Formula, Symmetry, System, Functional, Phononic part of the thermal conductivity for heat flow along the crystallographic a axis [W m-1 K-1], Phonon thermal conductivity along b [W m-1 K-1], Lattice thermal conductivity along the c axis [W m-1 K-1]
Mg4VO5, I4/m, at 600 K, r²SCAN+U, 15, 15, 15